Relaxed structures from a DFT study of a Si vacancy near the interface of HfSiO4 on Si(001)

They can include metastable forms and reference structures, such as a clean host or a free molecule. Learned potentials proposed many of the starting structures, and made any amorphous part.

A periodic cell (H4Hf19O88Si122, charge +2), relaxed in r2SCAN:
233
Lattice="10.8885 0 0 0 10.8885 0 -1.2979 0.0441 32.6726" pbc="T T T"
O 9.193 1.409 0.149
O 1.152 3.926 0.079
O 3.537 6.796 0.084
Si 0.208 5.218 0.474
Si 4.778 5.763 0.466
Si 5.595 10.237 0.497
Si 8.058 2.487 0.641
Si 10.306 0.336 0.7
Si 7.387 8.628 0.651
Si 2.225 2.868 0.757
Si 2.512 7.916 0.756
Si 9.278 4.169 1.743
Si 6.44 1.23 1.792
Si 6.4 6.857 1.823
Si 3.794 4.127 1.915
Si 3.799 9.514 1.887
Si 9.15 9.551 1.894
Si 0.991 1.397 2.061
Si 1.058 6.714 2.084
Si 7.833 5.462 3.106
Si 5.135 2.664 3.17
Si 10.505 8.15 3.244
Si 10.524 2.826 3.301
Si 5.073 8.128 3.309
Si 2.408 10.865 3.252
Si 7.811 10.89 3.294
Si 2.455 5.402 3.399
Si 6.507 4.059 4.517
Si 3.75 1.36 4.595
Si 9.172 1.402 4.614
Si 9.134 6.791 4.581
Si 1.022 9.505 4.595
Si 6.45 9.511 4.638
Si 1.025 4.075 4.696
Si 3.768 6.798 4.716
Si 10.542 10.894 5.94
Si 2.381 2.68 5.996
Si 7.817 2.733 5.967
Si 5.156 5.393 5.961
Si 10.517 5.457 5.969
Si 7.801 8.136 5.979
Si 2.367 8.166 6.001
Si 5.089 10.883 5.976
Si 6.456 1.361 7.318
Si 3.757 4.059 7.317
Si 9.18 4.079 7.34
Si 0.991 6.807 7.325
Si 9.168 9.525 7.301
Si 1.014 1.323 7.351
Si 6.469 6.765 7.362
Si 3.732 9.529 7.36
Si 2.378 5.439 8.646
Si 5.102 2.703 8.682
Si 10.534 2.7 8.691
Si 7.824 5.408 8.725
Si 5.084 8.129 8.708
Si 10.527 8.172 8.661
Si 2.368 10.867 8.732
Si 7.789 10.86 8.676
Si 9.152 1.322 10.027
Si 1.048 4.077 10.015
Si 9.191 6.817 10.034
Si 3.761 1.353 10.053
Si 6.439 4.048 10.074
Si 3.707 6.773 10.066
Si 0.995 9.473 10.06
Si 6.422 9.513 10.084
Si 7.767 2.632 11.405
Si 2.442 2.761 11.375
Si -0.335 5.442 11.351
Si 5.078 5.425 11.428
Si 2.342 8.12 11.447
Si 7.795 8.105 11.414
Si -0.364 10.853 11.37
Si 5.025 10.847 11.47
Si 1.054 1.365 12.596
Si 9.147 4.087 12.618
Si 6.415 1.278 12.832
Si 3.769 4.082 12.848
Si 1.044 6.73 12.849
Si 6.406 6.8 12.806
Si 9.131 9.539 12.779
Si 3.618 9.501 12.865
Si -0.338 2.715 13.839
Si 10.232 7.877 13.948
Si 7.769 5.316 14.035
Si 2.18 0.025 14.151
Si 5.105 2.666 14.206
Si 5.08 8.21 14.203
Si 7.747 10.783 14.223
Si 2.415 5.404 14.281
Si 9.395 1.224 15.197
Si 1.004 3.872 15.364
Si 3.675 1.295 15.478
Si 6.632 3.868 15.54
Si 9.03 6.677 15.511
Si 3.909 6.745 15.618
Si 6.451 9.424 15.755
Si 0.395 10.827 15.81
H 0.051 9.482 16.354
Si -0.536 5.064 16.57
Si 8.393 2.686 16.742
Si 5.697 5.671 16.714
Si 1.986 2.253 16.801
Si 7.279 7.465 16.943
Si 4.825 10.74 16.912
O 1.041 0.896 16.997
O 9.307 3.975 17.194
Si 3.223 8.059 17.475
O 3.802 9.624 17.696
O 0.248 5.773 17.779
O 1.651 8.052 17.751
O 8.196 1.845 18.092
H 5.289 5.295 18.09
O 5.269 0.855 18.155
O 2.158 2.762 18.328
O 7.619 7.543 18.551
O 3.887 7.592 18.991
Hf 0.529 7.106 19.117
Si 4.782 1.093 19.672
O 10.033 8.601 19.724
O -0.188 0.508 19.792
O 3.182 0.684 19.845
Hf 8.904 1.728 19.939
O 9.771 5.913 20.04
Hf 1.512 2.159 20.108
O -0.123 3.312 20.216
O 1.948 6.287 20.191
Si 3.529 6.539 20.247
O 1.477 9.316 20.161
O 7.594 0.399 20.344
O 5.102 2.56 20.258
O 4.411 5.206 20.31
Hf 3.413 9.499 20.293
O 8.309 3.616 20.422
Hf 8.301 7.355 20.405
Si -0.054 9.877 20.416
O 5.279 10.625 20.543
Si 9.662 4.417 20.747
O 2.727 3.354 21.068
Si 4.276 3.747 21.056
O 7.649 9.046 21.345
O 3.865 7.675 21.379
Si 6.712 10.447 21.512
O 7.116 6.265 21.66
O 1.392 1.124 22.024
O -0.398 9.919 21.992
O 9.39 1.664 22.115
O 9.847 4.774 22.328
O 3.198 9.995 22.251
O 9.332 7.445 22.382
O 4.921 4.024 22.545
O 6.947 0.689 22.681
O 5.797 9.378 22.681
Si 2.674 0.533 22.878
O 3.846 1.581 22.963
Si 8.094 1.733 23.145
Si 9.671 6.106 23.247
Hf 7.375 8.041 23.224
Hf -0.168 0.396 23.329
Hf 6.636 5.057 23.346
O 7.44 3.191 23.387
Hf 4.195 8.328 23.371
O 5.637 6.976 23.761
O 2.243 7.82 23.832
O 8.254 6.047 24.104
O 1.858 0.163 24.235
O 0.092 6.191 24.154
Hf 4.621 2.811 24.319
O 8.95 1.03 24.372
O 7.84 9.183 24.683
Si 1.437 6.793 24.804
O -0.223 10.005 24.949
O 5.7 1.353 25.011
O 5.683 4.478 25.186
O 2.471 5.602 25.186
O 3.951 9.291 25.182
O 3.039 3.098 25.437
Hf 1.752 9.508 25.787
Hf 8.887 10.352 25.835
O 1.08 7.701 26.09
Si 2.525 4.395 26.269
Si 5.925 1.142 26.581
Si 4.524 9.325 26.721
O 7.454 0.714 26.925
O -1.051 1.187 26.971
O 1.062 4.312 26.974
O 5.634 8.2 27.065
O 5.063 10.785 27.08
O 5.616 2.551 27.272
Hf 5.72 4.484 27.286
O 1.142 10.59 27.29
O 8.997 9.186 27.418
O 3.586 4.665 27.486
O 3.143 9.161 27.526
O 7.632 4.746 27.786
Si 0.192 0.797 27.873
O 1.147 2.027 28.402
Si 5.794 7.697 28.636
Hf 8.393 1.123 28.71
O 5.179 6.192 28.676
Hf 0.595 4.11 28.824
O 9.565 3.215 28.923
Si 8.478 8.907 28.921
Si 8.649 4.612 29.04
O 7.381 7.703 28.992
O 3.56 0.869 29.081
O -0.922 5.621 29.1
O -0.608 0.346 29.235
O 5.259 3.854 29.536
O 7.831 10.282 29.466
Si 2.325 1.712 29.592
O 4.907 8.633 29.583
Hf 3.663 5.077 29.737
O 1.613 5.731 29.674
Hf 3.333 9.817 29.729
O 7.137 2.091 29.786
O -1.086 8.525 29.84
O 2.409 3.324 29.915
O 1.612 8.781 29.964
O 7.72 4.552 30.377
Hf 0.171 7.029 30.448
Si 6.529 3.414 30.453
O 1.593 0.659 30.599
Hf 0.184 10.109 30.774
O 3.959 5.389 31.623
O 3.825 10.267 31.613
O -0.972 6.106 31.751
H 6.497 8.27 31.949
O 6.066 3.181 31.972
O 0.373 8.439 32.093
O -1.07 10.8 32.059
H 1.623 2.206 32.333

A periodic cell (H4Hf19O88Si122, charge +3, net moment 1 μB), relaxed in r2SCAN:
233
Lattice="10.8885 0 0 0 10.8885 0 -1.2979 0.0441 32.6726" pbc="T T T"
O 1.238 3.936 0.099
O 3.637 6.835 0.122
O 9.28 1.447 0.181
Si 0.289 5.23 0.439
Si 4.861 5.773 0.417
Si 5.644 10.244 0.429
Si 8.133 2.524 0.631
Si 7.467 8.655 0.608
Si 10.386 0.358 0.705
Si 2.322 2.873 0.741
Si 2.565 7.937 0.708
Si 6.51 1.243 1.766
Si 9.372 4.196 1.759
Si 6.495 6.874 1.786
Si 3.887 4.146 1.902
Si 3.868 9.534 1.866
Si 9.216 9.569 1.889
Si 1.089 1.419 2.069
Si 1.13 6.734 2.071
Si 7.926 5.504 3.097
Si 5.237 2.693 3.153
Si 10.593 8.183 3.227
Si 7.893 0.041 3.274
Si 10.622 2.855 3.298
Si 5.159 8.149 3.272
Si 2.51 10.888 3.251
Si 2.539 5.423 3.371
Si 6.613 4.085 4.506
Si 3.869 1.385 4.594
Si 9.271 1.418 4.606
Si 9.243 6.816 4.581
Si 1.126 9.52 4.586
Si 6.552 9.525 4.613
Si 1.133 4.099 4.698
Si 3.867 6.822 4.692
Si -0.231 0.03 5.924
Si 5.262 5.426 5.939
Si 5.214 0.021 5.968
Si 2.498 2.714 5.991
Si 7.933 2.769 5.957
Si 10.632 5.492 5.971
Si 2.472 8.186 5.99
Si 7.916 8.177 5.968
Si 1.135 1.343 7.332
Si 6.608 1.373 7.316
Si 3.883 4.091 7.309
Si 9.306 4.098 7.333
Si 1.119 6.823 7.34
Si 6.585 6.794 7.334
Si 3.852 9.546 7.335
Si 9.313 9.543 7.295
Si -0.211 2.733 8.684
Si 5.233 2.727 8.654
Si 2.508 5.459 8.667
Si 7.957 5.457 8.696
Si -0.227 8.199 8.68
Si 5.219 8.174 8.681
Si 2.487 10.89 8.708
Si 7.977 10.897 8.681
Si 3.888 1.376 10.014
Si 1.175 4.081 10.037
Si 6.582 4.073 10.027
Si 9.318 6.83 10.039
Si 6.604 9.53 10.031
Si 9.364 1.341 10.068
Si 3.835 6.834 10.053
Si 1.138 9.517 10.074
Si 2.562 2.728 11.395
Si 7.951 2.711 11.369
Si -0.185 5.471 11.365
Si 5.24 5.474 11.36
Si 7.958 8.177 11.407
Si 5.214 10.887 11.367
Si 2.491 8.189 11.465
Si -0.147 10.89 11.48
Si 9.334 4.082 12.66
Si 6.579 6.797 12.748
Si 1.353 1.32 12.821
Si 6.586 1.304 12.756
Si 3.88 4.126 12.772
Si 1.126 6.797 12.814
Si 9.301 9.534 12.788
Si 3.894 9.571 12.798
Si -0.171 2.677 13.92
Si 5.491 2.955 13.972
Si 7.941 5.39 14.03
Si 5.226 8.177 14.117
Si 2.562 5.486 14.181
Si -0.262 8.164 14.154
Si 7.879 10.832 14.173
Si 2.789 0.069 14.368
Si 9.312 1.415 15.264
Si 1.05 4.097 15.306
Si 9.112 6.858 15.444
Si 1.191 9.551 15.401
Si 6.664 4.093 15.623
Si 3.88 6.863 15.565
Si 6.486 9.522 15.622
Si -0.174 0.132 16.568
Si -0.49 5.323 16.619
Si 4.641 10.768 16.594
Si 5.636 5.881 16.733
Si 8.4 2.928 16.791
Si 2.655 8.451 16.846
Si 7.3 7.589 16.891
Si 1.59 2.685 17.068
O 9.442 4.138 17.23
O 0.81 1.293 17.295
O 3.76 9.614 17.41
H 9.966 10.289 17.616
O 0.358 6.15 17.699
O 4.951 0.947 17.817
O 8.198 2.007 18.074
H 5.305 5.48 18.122
O 2.036 8.172 18.32
O 2.172 3.084 18.462
O 7.59 7.585 18.483
Si 4.594 1.034 19.428
Hf 0.526 7.171 19.365
O 2.973 0.662 19.567
O 9.852 8.579 19.765
O -0.362 0.464 19.857
Hf 8.768 1.721 19.983
O 9.737 5.893 19.979
Hf 3.135 9.431 19.98
O 4.957 2.46 20.073
O 4.075 7.737 20.116
O 7.413 0.399 20.23
Hf 1.413 2.091 20.175
O -0.195 3.272 20.182
O 4.247 5.052 20.216
O 5.098 10.58 20.292
O 8.238 3.645 20.41
O 1.866 6.259 20.392
Hf 8.175 7.316 20.376
O 1.197 9.206 20.361
Si -0.299 9.847 20.526
Si 9.617 4.408 20.718
Si 3.451 6.364 20.765
Si 4.204 3.622 20.973
O 2.664 3.18 21.156
O 7.525 9.028 21.233
Si 6.518 10.393 21.372
O 6.982 6.252 21.633
O 1.319 0.965 21.959
O 9.249 1.652 22.099
O 3.097 9.79 22.062
O -0.692 9.915 22.084
O 9.85 4.756 22.286
O 3.594 6.541 22.341
O 9.231 7.391 22.32
O 4.914 3.854 22.436
O 5.635 9.275 22.52
O 6.81 0.609 22.582
Si 2.61 0.304 22.783
O 3.789 1.347 22.936
Si 7.933 1.667 23.117
Si 9.598 6.071 23.213
Hf 7.278 8.055 23.175
Hf 6.513 5.06 23.323
Hf 4.079 8.187 23.336
Hf -0.268 0.377 23.372
O 7.292 3.128 23.371
O 5.693 7.01 23.892
O 8.188 5.955 24.045
O 2.036 7.999 24.013
O -0.002 6.204 24.148
Hf 4.569 2.694 24.177
O 1.787 10.897 24.152
O 8.811 0.972 24.343
O 7.743 9.181 24.648
Si 1.304 6.81 24.863
O 5.689 1.337 24.999
O -0.308 10.001 24.977
O 5.585 4.421 25.138
O 2.404 5.653 25.178
O 3.934 9.198 25.165
O 3.011 3.114 25.312
Hf 1.704 9.409 25.76
Hf 8.788 10.31 25.826
Si 2.507 4.386 26.185
O 0.933 7.649 26.2
Si 5.877 1.121 26.57
Si 4.504 9.284 26.686
O 7.396 0.671 26.941
O 9.788 1.158 26.946
O 1.048 4.266 26.908
O 4.991 10.768 27.039
O 5.643 8.204 27.081
Hf 5.691 4.451 27.187
O 5.608 2.524 27.291
O 1.134 10.575 27.263
O 3.564 4.618 27.43
O 8.924 9.151 27.415
O 3.136 9.103 27.526
O 7.602 4.743 27.722
Si 0.161 0.768 27.823
O 1.109 2.003 28.369
O 5.157 6.151 28.624
Si 5.769 7.66 28.631
Hf 8.363 1.108 28.69
Hf 0.579 4.09 28.752
O 9.544 3.225 28.864
Si 8.43 8.892 28.923
O 3.533 0.839 29.047
Si 8.628 4.622 28.967
O -0.936 5.629 29.044
O 7.345 7.679 29.035
O -0.635 0.332 29.205
Si 2.296 1.69 29.544
O 7.808 10.274 29.483
O 5.236 3.816 29.56
O 1.604 5.714 29.622
O 4.864 8.563 29.602
Hf 3.661 5.042 29.671
Hf 3.313 9.778 29.652
O 7.158 2.085 29.824
O -1.117 8.519 29.829
O 2.386 3.302 29.868
O 1.579 8.755 29.91
O 7.715 4.577 30.319
Hf 0.168 7.019 30.346
Si 6.542 3.429 30.434
O 1.573 0.646 30.574
Hf 0.174 10.096 30.717
O 3.973 5.39 31.575
O 3.832 10.258 31.573
O -0.924 6.098 31.722
H 6.605 8.296 31.917
O 6.14 3.235 31.99
O 0.416 8.421 32.058
O -1.008 10.794 32.079
H 1.707 2.207 32.314

A periodic cell (H4Hf19O88Si122, charge +4), relaxed in r2SCAN:
233
Lattice="10.8885 0 0 0 10.8885 0 -1.2979 0.0441 32.6726" pbc="T T T"
O 1.222 3.947 0.112
O 3.634 6.849 0.143
O 9.277 1.462 0.195
Si 0.281 5.249 0.426
Si 4.856 5.781 0.406
Si 5.634 10.251 0.42
Si 8.127 2.541 0.627
Si 7.463 8.664 0.6
Si 10.382 0.37 0.704
Si 2.312 2.882 0.734
Si 2.553 7.95 0.7
Si 6.501 1.258 1.762
Si 9.366 4.217 1.766
Si 6.487 6.888 1.783
Si 3.878 4.156 1.898
Si 3.856 9.546 1.869
Si 9.204 9.581 1.889
Si 1.082 1.434 2.077
Si 1.117 6.748 2.075
Si 5.23 2.707 3.148
Si 7.912 5.521 3.1
Si 10.581 8.2 3.227
Si 2.498 0.01 3.252
Si 7.88 0.059 3.27
Si 10.61 2.874 3.299
Si 5.144 8.162 3.269
Si 2.526 5.433 3.365
Si 6.611 4.09 4.506
Si 3.873 1.389 4.588
Si 9.269 1.421 4.604
Si 9.243 6.819 4.58
Si 1.122 9.524 4.587
Si 6.554 9.527 4.607
Si 1.136 4.1 4.7
Si 3.865 6.825 4.69
Si 10.651 0.036 5.925
Si 5.257 5.432 5.94
Si 5.208 0.027 5.967
Si 2.498 2.714 5.99
Si 7.928 2.777 5.958
Si 10.626 5.496 5.972
Si 2.463 8.189 5.989
Si 7.912 8.185 5.969
Si 1.144 1.336 7.327
Si 6.617 1.364 7.312
Si 3.89 4.084 7.305
Si 9.315 4.09 7.331
Si 1.125 6.815 7.337
Si 6.593 6.79 7.331
Si 3.861 9.537 7.326
Si 9.321 9.538 7.293
Si -0.203 2.727 8.684
Si 5.235 2.723 8.654
Si 2.509 5.451 8.665
Si 7.961 5.454 8.695
Si -0.226 8.195 8.681
Si 5.221 8.171 8.681
Si 2.489 10.883 8.706
Si 7.979 10.891 8.683
Si 3.899 1.359 10.008
Si 1.187 4.067 10.036
Si 6.598 4.061 10.022
Si 3.846 6.82 10.044
Si 9.329 6.818 10.037
Si 6.613 9.518 10.029
Si 9.38 1.326 10.062
Si 1.153 9.5 10.071
Si 2.569 2.713 11.396
Si 7.966 2.699 11.363
Si -0.175 5.46 11.363
Si 5.25 5.466 11.357
Si 7.965 8.165 11.406
Si 5.22 10.875 11.367
Si 2.501 8.173 11.465
Si -0.138 10.878 11.481
Si 6.605 1.288 12.748
Si 9.348 4.068 12.655
Si 6.586 6.788 12.746
Si 1.365 1.3 12.823
Si 3.889 4.118 12.766
Si 1.138 6.78 12.813
Si 9.312 9.518 12.785
Si 3.902 9.555 12.794
Si -0.162 2.665 13.921
Si 5.546 2.982 13.942
Si 7.946 5.374 14.022
Si 5.231 8.164 14.121
Si 2.571 5.471 14.184
Si -0.258 8.145 14.153
Si 7.889 10.817 14.173
Si 2.795 0.051 14.365
Si 9.323 1.397 15.26
Si 1.059 4.084 15.308
Si 9.113 6.842 15.447
Si 1.197 9.533 15.396
Si 6.676 4.083 15.635
Si 3.885 6.85 15.567
Si 6.495 9.511 15.621
Si -0.165 0.113 16.568
Si -0.479 5.315 16.622
Si 4.655 10.755 16.6
Si 5.64 5.873 16.74
Si 8.42 2.91 16.796
Si 7.305 7.581 16.895
Si 2.657 8.44 16.851
Si 1.588 2.676 17.075
O 9.461 4.12 17.227
O 0.825 1.274 17.279
O 3.769 9.598 17.392
H 9.975 10.272 17.617
O 0.366 6.148 17.695
O 4.954 0.936 17.817
O 8.207 1.988 18.071
H 5.311 5.459 18.126
O 2.029 8.173 18.318
O 2.167 3.079 18.466
O 7.597 7.58 18.482
Si 4.593 1.03 19.432
Hf 0.527 7.169 19.37
O 2.972 0.657 19.564
O 9.851 8.577 19.767
O -0.361 0.459 19.859
Hf 8.77 1.714 19.993
O 9.739 5.889 19.975
Hf 3.136 9.432 20.013
O 4.955 2.459 20.066
O 4.074 7.736 20.107
O 7.409 0.397 20.234
Hf 1.415 2.088 20.191
O -0.192 3.268 20.185
O 4.249 5.052 20.211
O 5.095 10.579 20.299
O 8.241 3.641 20.402
O 1.868 6.256 20.391
Hf 8.177 7.313 20.384
O 1.195 9.197 20.369
Si -0.3 9.843 20.532
Si 9.618 4.405 20.717
Si 3.454 6.365 20.762
Si 4.208 3.623 20.97
O 2.669 3.18 21.159
O 7.524 9.025 21.237
Si 6.517 10.39 21.379
O 6.982 6.25 21.633
O 1.319 0.962 21.965
O 9.247 1.65 22.101
O 3.094 9.788 22.077
O -0.694 9.914 22.089
O 9.848 4.754 22.285
O 3.597 6.545 22.338
O 9.233 7.389 22.318
O 4.919 3.855 22.432
O 5.632 9.271 22.524
O 6.808 0.607 22.588
Si 2.608 0.305 22.796
O 3.79 1.345 22.937
Si 7.931 1.666 23.121
Si 9.6 6.069 23.213
Hf 7.279 8.053 23.18
Hf 6.518 5.058 23.321
Hf 4.082 8.181 23.349
Hf -0.271 0.376 23.378
O 7.294 3.129 23.372
O 5.695 7.007 23.898
O 8.189 5.958 24.044
O 2.035 8.002 24.018
O -0.001 6.203 24.149
Hf 4.566 2.698 24.173
O 1.782 10.903 24.163
O 8.809 0.972 24.346
O 7.738 9.182 24.65
Si 1.304 6.81 24.865
O 5.688 1.348 25.001
O -0.311 10 24.983
O 5.583 4.423 25.135
O 2.409 5.656 25.177
O 3.927 9.203 25.173
O 3.011 3.114 25.313
Hf 1.693 9.41 25.765
Hf 8.781 10.31 25.828
Si 2.506 4.388 26.181
O 0.933 7.647 26.205
Si 5.873 1.131 26.571
Si 4.501 9.297 26.689
O 7.389 0.669 26.942
O 9.781 1.163 26.945
O 1.045 4.27 26.902
O 4.978 10.784 27.04
O 5.643 8.222 27.09
Hf 5.691 4.46 27.176
O 5.62 2.533 27.299
O 1.121 10.565 27.281
O 3.561 4.618 27.431
O 8.914 9.154 27.42
O 3.136 9.109 27.536
O 7.598 4.76 27.718
Si 0.153 0.772 27.823
O 1.105 2.007 28.364
O 5.15 6.159 28.62
Si 5.761 7.669 28.636
Hf 8.353 1.119 28.687
Hf 0.574 4.095 28.742
O 9.538 3.24 28.858
Si 8.416 8.903 28.926
Si 8.623 4.637 28.96
O -0.94 5.645 29.04
O 7.335 7.689 29.049
O 3.528 0.843 29.051
O -0.647 0.35 29.21
Si 2.29 1.696 29.54
O 7.799 10.287 29.487
O 5.23 3.824 29.568
O 1.6 5.722 29.615
O 4.851 8.565 29.613
Hf 3.3 9.779 29.635
Hf 3.656 5.047 29.655
O 7.161 2.095 29.842
O -1.128 8.533 29.832
O 2.378 3.308 29.866
O 1.562 8.758 29.906
O 7.714 4.594 30.317
Hf 0.162 7.03 30.321
Si 6.542 3.444 30.433
O 1.564 0.652 30.572
Hf 0.163 10.107 30.708
O 3.963 5.404 31.569
O 3.816 10.26 31.574
O -0.926 6.115 31.717
H 6.604 8.305 31.91
O 6.142 3.262 31.995
O 0.408 8.431 32.057
O -1.006 10.803 32.09
H 1.685 2.213 32.303

A periodic cell (H4Hf19O88Si122, charge -1, net moment 1 μB), relaxed in r2SCAN:
233
Lattice="10.8885 0 0 0 10.8885 0 -1.2979 0.0441 32.6726" pbc="T T T"
O 9.311 1.407 0.15
O 1.271 3.911 0.083
O 3.653 6.8 0.097
Si 4.88 5.744 0.42
Si 5.661 10.21 0.397
Si 0.306 5.193 0.46
Si 8.162 2.477 0.635
Si 7.487 8.625 0.613
Si 10.411 0.319 0.7
Si 2.588 7.906 0.704
Si 2.346 2.852 0.757
Si 6.537 1.2 1.757
Si 9.392 4.148 1.75
Si 6.517 6.838 1.787
Si 3.896 9.501 1.845
Si 3.915 4.12 1.909
Si 9.245 9.539 1.89
Si 1.11 1.38 2.06
Si 1.162 6.703 2.061
Si 7.958 5.464 3.107
Si 5.264 2.653 3.164
Si 10.623 8.145 3.24
Si 10.651 2.815 3.31
Si 5.19 8.121 3.276
Si 2.543 10.857 3.252
Si 7.916 10.885 3.287
Si 2.573 5.404 3.389
Si 6.64 4.051 4.523
Si 3.89 1.351 4.61
Si 9.297 1.387 4.621
Si 9.268 6.784 4.596
Si 1.158 9.489 4.597
Si 6.573 9.493 4.634
Si 1.159 4.072 4.704
Si 3.899 6.794 4.709
Si 2.523 2.683 6.015
Si 7.962 2.733 5.986
Si 5.295 5.397 5.969
Si -0.227 5.455 5.997
Si 7.94 8.139 5.997
Si 2.509 8.158 6.019
Si -0.197 10.889 5.95
Si 5.237 10.87 5.996
Si 6.621 1.346 7.348
Si 3.909 4.061 7.343
Si 9.336 9.516 7.323
Si 1.16 1.322 7.378
Si 9.331 4.07 7.376
Si 1.148 6.793 7.368
Si 6.613 6.763 7.384
Si 3.881 9.515 7.386
Si -0.191 2.701 8.748
Si 5.259 2.696 8.703
Si 2.539 5.426 8.709
Si -0.194 8.173 8.709
Si 7.996 10.872 8.714
Si 7.979 5.415 8.755
Si 5.245 8.133 8.753
Si 2.529 10.87 8.757
Si 9.349 1.323 10.13
Si 3.92 1.356 10.091
Si 6.603 4.031 10.096
Si 1.214 4.054 10.101
Si 3.867 6.772 10.13
Si 9.354 6.807 10.075
Si 1.171 9.492 10.108
Si 6.634 9.518 10.094
Si -0.147 5.459 11.416
Si 2.602 2.708 11.489
Si 7.928 2.654 11.479
Si 5.235 5.373 11.467
Si 2.522 8.161 11.511
Si 8.002 8.153 11.453
Si -0.131 10.864 11.498
Si 5.266 10.884 11.462
Si 9.358 4.065 12.685
Si 6.603 6.766 12.754
Si 3.917 9.55 12.849
Si 9.37 9.504 12.839
Si 1.336 1.286 12.856
Si 6.562 1.315 12.932
Si 3.935 4.026 12.949
Si 1.17 6.783 12.881
Si -0.128 2.703 13.962
Si 7.977 5.385 14.046
Si 5.276 8.154 14.132
Si 7.958 10.804 14.217
Si 2.573 5.45 14.251
Si -0.187 8.164 14.255
Si 5.244 2.647 14.443
Si 2.733 10.903 14.404
Si 9.397 1.4 15.309
Si 1.107 4.046 15.419
Si 9.164 6.818 15.458
Si 6.721 4.085 15.563
Si 3.953 6.853 15.59
Si 6.624 9.399 15.591
Si 1.276 9.489 15.603
Si 3.95 1.471 16.171
Si -0.457 5.274 16.626
Si -0.064 0.184 16.669
Si 5.709 5.831 16.731
Si 8.407 2.943 16.764
Si 7.354 7.537 16.867
Si 1.993 2.533 16.987
Si 2.863 8.409 17.031
O 9.446 4.128 17.262
O 0.886 1.337 17.427
O 4.775 1.196 17.64
H 9.988 10.361 17.664
O 0.297 6.137 17.753
O 3.807 9.496 17.818
O 8.135 2.043 18.059
H 5.365 5.467 18.13
O 2.252 7.775 18.427
O 2.22 3.158 18.457
O 7.598 7.594 18.478
Si 4.521 1.106 19.264
Hf 0.542 7.178 19.368
O 2.938 0.694 19.554
O 9.86 8.597 19.75
O -0.4 0.535 19.819
Hf 3.209 9.422 19.791
Hf 8.749 1.797 19.929
Hf 1.385 2.139 20.001
O 4.908 2.507 19.993
O 9.696 5.93 19.997
O 1.217 9.317 20.083
O 5.11 10.658 20.147
O 7.434 0.447 20.197
O -0.257 3.308 20.166
O 4.101 5.122 20.261
Hf 8.187 7.372 20.337
O 8.185 3.696 20.43
Si -0.269 9.904 20.421
O 1.671 6.253 20.639
Si 9.577 4.446 20.716
O 3.896 7.784 20.718
Si 4.134 3.628 20.912
Si 3.248 6.288 21.015
O 2.609 3.173 21.122
O 7.508 9.088 21.179
Si 6.482 10.459 21.281
O 6.955 6.308 21.598
O 1.26 1.059 21.918
O -0.608 9.927 21.999
O 3.034 9.888 22.023
O 9.212 1.694 22.089
O 9.8 4.793 22.29
O 9.176 7.447 22.348
O 4.908 3.853 22.359
O 5.6 9.35 22.433
O 6.758 0.666 22.518
O 3.447 6.287 22.603
Si 2.556 0.388 22.711
O 3.748 1.412 22.93
Si 7.877 1.709 23.083
Hf 7.196 8.142 23.104
Hf 3.949 8.195 23.095
Hf 6.442 5.146 23.24
Si 9.529 6.107 23.211
Hf -0.296 0.432 23.271
O 7.202 3.15 23.373
O 5.626 7.075 23.766
O 1.944 8.029 23.92
O 8.119 5.951 24.032
O 1.741 0.09 24.101
Hf 4.613 2.72 24.105
O -0.074 6.218 24.164
O 8.751 0.994 24.308
O 7.684 9.2 24.639
Si 1.251 6.847 24.821
O -0.338 10.037 24.901
O 5.703 1.343 24.957
O 3.891 9.166 25.045
O 5.571 4.484 25.123
O 2.341 5.705 25.206
O 3.049 3.174 25.259
Hf 1.687 9.459 25.644
Hf 8.774 10.336 25.752
O 0.896 7.722 26.139
Si 2.509 4.409 26.153
Si 5.863 1.111 26.523
Si 4.478 9.245 26.562
O 7.384 0.688 26.927
O 9.784 1.173 26.93
O 1.058 4.232 26.9
O 5.007 10.717 26.943
O 5.603 8.148 26.986
Hf 5.68 4.437 27.132
O 1.154 10.61 27.179
O 5.555 2.506 27.253
O 3.559 4.63 27.413
O 3.135 9.103 27.45
O 8.944 9.198 27.378
O 7.602 4.693 27.695
Si 0.165 0.757 27.785
O 1.102 1.988 28.367
Si 5.772 7.641 28.542
O 5.183 6.124 28.599
Hf 8.373 1.077 28.661
Hf 0.584 4.07 28.74
O 9.549 3.193 28.858
Si 8.623 4.584 28.943
O 7.355 7.674 28.927
Si 8.449 8.884 28.872
O 3.528 0.825 29.006
O -0.944 5.597 29.024
O -0.615 0.284 29.165
Si 2.298 1.671 29.527
O 4.885 8.549 29.523
O 7.819 10.248 29.47
O 5.225 3.781 29.57
O 1.6 5.692 29.618
Hf 3.332 9.755 29.593
Hf 3.677 5.023 29.661
O 7.157 2.062 29.78
O 2.394 3.284 29.848
O -1.113 8.482 29.795
O 1.6 8.749 29.87
O 7.709 4.549 30.295
Si 6.544 3.392 30.426
Hf 0.158 6.983 30.358
O 1.579 0.635 30.563
Hf 0.193 10.069 30.698
O 3.863 10.222 31.523
O 3.983 5.369 31.561
O -0.92 6.051 31.717
H 6.633 8.256 31.925
O 6.167 3.182 31.979
O 0.445 8.383 32.028
O -0.99 10.752 32.059
H 1.744 2.189 32.333
